r2SCAN+rVV10 run on CH3EuO7S (space group P41) finished: nearest neighbours (H–O) = 0.97 Å, nearest neighbours (H–C) = 1.10 Å, nearest neighbours (C–O) = 1.26 Å, nearest neighbours (S–O) = 1.46 Å, nearest neighbours (Eu–O) = 2.31 Å
r2SCAN+U run on V2MnBaO8 (space group P-3) finished: mean spins with what they induce (Mn) = 3 μB
r2SCAN+U run on BaAg2MnV2O8 (space group P-3) finished: electron mass (in the ab plane) = 4.2 m_e, electron mass (along c) = 3.8 m_e
r2SCAN+rVV10 run on Bi2Ca2Ra2S (space group I4/mmm) finished: electrons per atom (filled shells, Bi 6s) = 1.9, band centre from the valence band top (filled shells, Bi 6s) = -9.57 eV, electrons per atom (filled shells, Bi 6p) = 4.9, band centre from the valence band top (filled shells, Bi 6p) = -1.07 eV, electrons per atom (filled shells, S 3p) = 5.4, band centre from the valence band top (filled shells, S 3p) = -3.68 eV
r²SCAN run on Ga3Zn4AgY2 (space group P-4m2) finished: states at the Fermi level per eV per atom of its element (Y 4d) = 0.66, states at the Fermi level per eV per atom of its element (Ag 4d) = 0.057, states at the Fermi level per eV per atom of its element (Zn 3d) = 0.011, states at the Fermi level per eV per atom of its element (Ga 4s) = 0.022, states at the Fermi level per eV per atom of its element (Ga 4p) = 0.32
r²SCAN run on GaRu5Ti6 (space group Immm) finished: mean Bader basin volume (Ti) = 9.4 Å³, mean Bader basin volume (Ru) = 20.3 Å³, mean Bader basin volume (Ga) = 17.0 Å³
r²SCAN run on BaSrAg2O4 (space group I4/mmm) finished: colour CIELAB (L*) = 58, colour CIELAB (a*) = 18, colour CIELAB (b*) = 26, colour CIELAB (C*) = 32
r²SCAN run on SrNiPuS3 (space group Cmcm) finished: states at the Fermi level per eV per atom of its element (Sr 4d) = 0.046, states at the Fermi level per eV per atom of its element (Ni 3d) = 0.80, states at the Fermi level per eV per atom of its element (Pu 6d) = 0.074, states at the Fermi level per eV per atom of its element (Pu 5f) = 1.84, states at the Fermi level per eV per atom of its element (S 3p) = 0.075
r²SCAN run on Ca3C3Se (space group P3m1) finished: mean Bader charge (Ca) = 1.48 e, mean Bader charge (C) = -0.97 e, mean Bader charge (Se) = -1.52 e
r2SCAN+rVV10 run on AgTlCsCl3 (space group P21/m) finished: computed least direct gap = 3.43 eV, computed band gap with spin-orbit coupling = 3.35 eV
r2SCAN+rVV10 run on YbFr2Cl4 (space group I4/mmm) finished: field gradient Vzz (Fr) = -3.81 ×10²¹ V/m², field gradient's asymmetry (Fr) = 0.00
r2SCAN+rVV10 run on Rb3U2TiTe6 (space group C2/m) finished: magnetisation = 0.19 T, spin polarisation at Fermi level = 100 %
r²SCAN run on Au3Cu4Pt (space group I4/mmm) finished: interband ε2 (3 eV) = 8.7, interband ε2 (5 eV) = 5.3
r²SCAN run on Ni6ScGe4 (space group P-6m2) finished: field gradient Vzz (Sc) = -2.08 ×10²¹ V/m², field gradient's asymmetry (Sc) = 0.00, quadrupole coupling size (Sc) = 11.0 MHz, highest NQR line (Sc) = 2.37 MHz
r²SCAN run on IrY2SrO6 (space group P21/c) finished: energy of formation = -2.71 eV/atom
r²SCAN run on CaYNi4 (space group F-43m) finished: permittivity at 633 nm (ε1) = -7.0, permittivity at 633 nm (ε2) = 17
r²SCAN run on SnCu4Ca2Sb3 (space group P-4m2) finished: colour CIELAB (L*) = 70, colour CIELAB (a*) = 0.00, colour CIELAB (b*) = -8, colour CIELAB (C*) = 8
r²SCAN run on Np2Sb (space group P63/mmc) finished: energy of formation = -0.37 eV/atom
r²SCAN run on CuTa2Si (space group Amm2) finished: computed band gap = 0.00 eV
r²SCAN run on InK4O3 (space group P-1) finished: electrons per atom (filled shells, O 2p) = 5.2, band centre from the valence band top (filled shells, O 2p) = -1.52 eV
r²SCAN run on RuNiZrSc (space group F-43m) finished: energy of formation = -0.55 eV/atom
r²SCAN run on Heusler MnCo2Sb (space group Fm-3m) finished: unscreened plasma energy of free electrons = 5.23 eV, lowest plasmon = 1.26 eV, width of clear window above plasmon = 0.12 eV, sunlight absorbed by an opaque piece = 50 %, daylight through a 10 nm film = 22 %, mean interband ε2 from 800 to 2500 nm = 1.7
r²SCAN run on Rb3La2NdO6 (space group C2/m) finished: electron mass (at 3° from the normal to the ab plane) = 0.63 m_e, electron mass (across that direction) = 0.70 m_e
r²SCAN run on RuSi (space group Pnma) finished: mean interband ε2 from 800 to 2500 nm = 16